When RbHgZnF$_6$ in #12 is calculated with r2SCAN, the largest spin moment within a sphere is 0.20 μB.

We ran r2SCAN on MnNiGa$_2$ in #123 and found that its largest spin moment within a sphere is 3.18 μB.

We ran r2SCAN on copper sesquioxide in #206 and found that its largest spin moment within a sphere is 0.71 μB, its mean spin splitting in the top 1 eV of filled states is 0.030 eV, its mean spin splitting in the bottom 1 eV of empty states is 0.032 eV and its best other order less best altermagnet is 0.0 meV per magnetic atom.

We ran r2SCAN on FeGaGe in #70 and found that its largest spin moment within a sphere is 1.95 μB, its mean spin splitting in the top 1 eV of filled states is 0.137 eV, its mean spin splitting in the bottom 1 eV of empty states is 0.19 eV, its largest spin polarisation of a current is 14 % and its best other order less best altermagnet is 14 meV per magnetic atom.

We ran r2SCAN+U on Ba$_3$CaLa$_2$Cu$_6$O$_{13}$ in #8 and found that its largest spin moment within a sphere is 0.60 μB, its mean spin splitting in the top 1 eV of filled states is 0.024 eV, its mean spin splitting in the bottom 1 eV of empty states is 0.026 eV and its best other order less best altermagnet is 0.4 meV per magnetic atom.

We ran r2SCAN on Zr3FeAl3Ge2 in P-62m and found that its largest spin moment within a sphere is 1.52 μB.

We ran r2SCAN on Sc$_6$Fe$_2$Ru in #71 and found that its largest spin moment within a sphere is 2.36 μB.

When MnBr$_2$Cl$_2$ in #15 is calculated with r2SCAN+U+rVV10, the largest spin moment within a sphere is 3.79 μB.

We ran r2SCAN on TiCoCuZn in #216 and found that its largest spin moment within a sphere is 1.59 μB.

We ran r2SCAN+U on CrVO4-type titanium(III) orthophosphate in #63 and found that its largest spin moment within a sphere is 0.70 μB and its best other order less best altermagnet is -0.5 meV per magnetic atom.

When MnSn$_2$SbTe$_5$ in #36 is calculated with r2SCAN+rVV10, the largest spin moment within a sphere is 3.88 μB and the best other order less best altermagnet is -38 meV per magnetic atom.

When TlPu$_2$O$_2$ in #139 is calculated with r2SCAN, the largest spin moment within a sphere is 4.27 μB.

We ran r2SCAN on MnScAlS$_4$ in #74 and found that its largest spin moment within a sphere is 4.32 μB and its best other order less best altermagnet is -11 meV per magnetic atom.

When SrGdAgSe$_2$S in #63 is calculated with r2SCAN+rVV10, the largest spin moment within a sphere is 6.98 μB and the best other order less best altermagnet is -0.6 meV per magnetic atom.

We ran r2SCAN+U on Mg3FeCr8O16 in P1 and found that its largest spin moment within a sphere is 3.31 μB.

We ran r2SCAN on Hf$_3$VRu$_2$ in #123 and found that its largest spin moment within a sphere is 2.38 μB.

We ran r2SCAN+U on Ca$_2$CrTaO$_6$ in #11 and found that its largest spin moment within a sphere is 2.40 μB and its best other order less best altermagnet is -3.3 meV per magnetic atom.

When Mn$_4$P$_6$ON$_{12}$ in #217 is calculated with r2SCAN, the largest spin moment within a sphere is 4.02 μB, the mean spin splitting in the top 1 eV of filled states is 0.075 eV, the mean spin splitting in the bottom 1 eV of empty states is 0.040 eV and the best other order less best altermagnet is 1.0 meV per magnetic atom.

When V2CoRh5 in Pbam is calculated with r2SCAN, the largest spin moment within a sphere is 1.63 μB and the best other order less best altermagnet is -24 meV per magnetic atom.

We ran r2SCAN on Rb$_2$Mo(IO$_3$)$_6$ in #148 and found that its largest spin moment within a sphere is 1.01 μB.

We ran r2SCAN on V$_2$Co$_2$Ni$_5$ in #2 and found that its largest spin moment within a sphere is 1.67 μB.

We ran r2SCAN+U+rVV10 on Fe$_2$VBr$_8$ in #12 and found that its largest spin moment within a sphere is 3.81 μB.

When iron dibromide in #12 is calculated with r2SCAN+U+rVV10, the largest spin moment within a sphere is 3.64 μB. In experiments on FeBr2 (P-3m1), the ordered moment is 4.2 μB (for Fe, 4.2 K).

When MnNiRh2 in P4/mmm is calculated with r2SCAN, the largest spin moment within a sphere is 3.66 μB.